Calculated properties

- W-doped (11$\bar{2}$3)[1$\bar{1}$00] symmetric tilt GB in hcp Ru, 0.83 nm² per solute atom: r2SCAN (remark: only its sign was checked against measurements; the host has moments that may be an artifact) Rice-Wang change in cleavage work per impurity atom (negative when embrittling), impurity left in place on cleavage 0.59 eV, solute-induced change in work of separation, without solute migration to a more stable surface site 0.11 J m-2
- Cu at the coincidence interface of Mo(110) with Ru(0001), one solute atom per 1.05 nm², matched at 15:16 surface cells, rotated by 24.7°, Ru strained by 3% and 0.9%: RPBE (remark: the same calculation in r2SCAN missed its lab check; an idealized interface, with no sites tried inside the Ru) change in ideal work of separation per segregant atom, Rice-Wang thermodynamic model, segregant on the Mo fracture surface (negative if embrittling) -0.27 eV
- rhenium solute at the Σ3[1$\bar{1}$0](112) symmetrical tilt grain boundary in body-centered cubic molybdenum, 0.73 nm² per solute atom: PBEsol (remark: only its sign in r2SCAN was checked against measurements) Rice-Wang strengthening energy per solute atom (positive = strengthening, negative = embrittling), solute in its most stable site on either fracture surface 0.10 eV
- Zr at the [001] Σ13 (320) symmetric tilt grain boundary in fcc Cu, 0.69 nm² per solute atom: PBEsol (remark: only its sign in r2SCAN was checked against measurements) Rice-Wang strengthening energy per solute atom (positive = strengthening, negative = embrittling), solute in its most stable site on either fracture surface 0.87 eV
- manganese impurity at the CSL Σ3 (112)[1$\bar{1}$0] symmetric tilt boundary in face-centred cubic rhodium, 0.71 nm² per solute atom: r2SCAN (remark: only its sign was checked against measurements) Rice-Wang strengthening energy per solute atom (positive = strengthening, negative = embrittling), solute in its most stable site on either fracture surface -0.35 eV, change in ideal work of separation per area, solute in its most stable free-surface site on either side -0.08 J m-2
- Sn at the Cu/β-Si$_{3}$N$_{4}$ coincidence phase boundary, (111) plane of Cu against (0001) plane of β-Si$_{3}$N$_{4}$, 1 solute per 0.50 nm², 9:1 surface unit cell match, twist angle 0°, Si$_{3}$N$_{4}$ strain -0.3% and -0.3%: r2SCAN (remark: this method missed its lab check; an idealized interface, with no sites tried inside the Si3N4; the conductor would break within itself first; the fracture surfaces are metastable) change in ideal work of separation per segregant atom, Rice-Wang thermodynamic model, segregant on the Cu fracture surface (negative if embrittling) -1.23 eV, ΔW$_{sep}$ per unit area, solute staying with the Cu slab on separation -0.40 J m-2
- Sn_Al at the (101)[010] symmetric tilt grain boundary in θ-CuAl$_{2}$, 0.92 nm² per solute atom: PBEsol (remark: not checked against measurements; a lower structure of the clean boundary exists) Rice-Wang change in cleavage work per impurity atom (negative when embrittling), impurity left in place on cleavage -0.43 eV
- O_i at the Σ5 (310)[001] STGB of CsCl-type RuAl, 0.84 nm² per solute atom: r2SCAN (remark: not checked against measurements) Rice-Wang strengthening energy per solute atom (positive = strengthening, negative = embrittling), solute in its most stable site on either fracture surface -0.79 eV, change in ideal work of separation per area, solute in its most stable free-surface site on either side -0.15 J m-2, free-surface segregation energy ΔE$_{seg}$^FS in RuAl, relative to the solute on an interstitial bulk site, for the most stable site on either fracture surface (negative = segregation favored) -2.50 eV
- Ge segregated to the coincidence interface between Cu(111) and Ru(0001), solute coverage 1 atom per 0.72 nm², 13:12 coincidence cell, 16.1° rotation, Ru strained -2.7% and -2.7%: PBEsol (remark: the same calculation in r2SCAN missed its lab check; an idealized interface, with no sites tried inside the Ru; the conductor would break within itself first) change in ideal work of separation per segregant atom, Rice-Wang thermodynamic model, segregant on the Ru fracture surface (negative if embrittling) -0.40 eV
- Σ5 (310)[001] symmetric tilt coincidence-site-lattice boundary in CsCl-type NiAl with Cl occupying the Al site, 0.78 nm² per solute atom: PBEsol (remark: not checked against measurements; a lower, rearranged form isn't counted) Rice-Wang strengthening energy per solute atom (positive = strengthening, negative = embrittling), solute in its most stable site on either fracture surface -2.73 eV
- Cl substituting for Ni at the Σ11 (113)[1-10] symmetric tilt grain boundary in fluorite NiSi2, one solute atom per 0.72 nm²: r2SCAN (remark: not checked against measurements) Rice-Wang strengthening energy per solute atom (positive = strengthening, negative = embrittling), solute in its most stable site on either fracture surface -3.58 eV, change in ideal work of separation per area, solute in its most stable free-surface site on either side -0.79 J m-2, energy to transfer the solute from a substitutional site in bulk NiSi$_{2}$ to its most stable site on either fracture surface -6.19 eV
- F interstitial at the (114)[1$\bar{1}$0] symmetric tilt GB in C11b MoSi$_{2}$, 0.81 nm² per solute atom: PBEsol (remark: not checked against measurements; the fracture surfaces are metastable) Rice-Wang change in cleavage work per impurity atom (negative when embrittling), impurity left in place on cleavage -2.74 eV